According to r2SCAN, the neutral nitrogen interstitial in Sc₅BiTe₄ [Immm, orthorhombic] (30-atom cell) has a maximum host-atom displacement of 0.621 Å.